When an amorphous HfO₂ surface with a starting OH density of 6.7 nm⁻², of which 6.7 nm⁻² has been replaced by fluorine (1.20 nm² slab cell) is calculated with r2SCAN+rVV10 (remark: a rebuilt layer, which a real surface needn't reach; one patch of a glass that a learned potential made), the broken backbonds per supercell is 2.

We ran r2SCAN+rVV10 on initially bare diamond(100), with symmetric dimers (2×1), after adsorbing 4.0 O per nm² (1.01 nm² cell) (remark: a rebuilt layer, which a real surface needn't reach; its electronic state is in doubt; r2SCAN+rVV10's magnetism here may be an artefact) and found that its broken backbonds per supercell is 3.

When Al(110) + 1.1 I/nm² (adsorbed on the bare surface) (0.90 nm² slab cell) is calculated with r2SCAN+rVV10, the broken backbonds per supercell is 0.0.

We ran r2SCAN+rVV10 on the originally bare (0001) face of alpha-Al₂O₃ with 7.3 oxygen atoms removed per square nanometer and 2 Cl put in place of each (1.37 nm² slab cell) (remark: a rebuilt layer, which a real surface needn't reach) and found that its broken backbonds per supercell is 6.

When the hydroxylated (111) face of MgO with chlorine in place of 1.1 of the original 13.1 bridge-bonded OH groups per square nanometer (0.92 nm² slab cell) is calculated with r2SCAN+rVV10, the broken backbonds per supercell is 0.0.

When W(110) + 14.2 H/nm² (adsorbed on the bare surface) (0.85 nm² slab cell) is calculated with r2SCAN+rVV10, the broken backbonds per supercell is 0.0.

We ran r2SCAN+rVV10 on Ir(111) + 3.9 Cl/nm² (adsorbed on the bare surface) (0.76 nm² slab cell) and found that its broken backbonds per supercell is 0.0.

We ran r2SCAN+rVV10 on AlN(0001), with NH2 on three in four of the top Al atoms and NH3 on the rest, after adsorbing 4.0 HF per nm² (1.00 nm² cell) (remark: the polar slab has an unscreened field) and found that its broken backbonds per supercell is 0.0.